Calculated properties

| Compound | Functional | r(Hf···N) of the scissile bond in the transition structure [angstrom] | TS imaginary mode frequency with a frozen slab (absolute value) [cm^-1] | Transition-state net Bader charge of the adsorbate [e] | ΔZPE‡ (forward) [eV] |
|---|---|---|---|---|---|
| reaction Hf(HN(CH3)2)(N(CH3)2)N* → Hf(N(CH3)2)N* + HN(CH3)2* on Hf/N-terminated HfN(100) | rev-vdW-DF2 | 2.61 | 126 | -0.65 | -0.01 |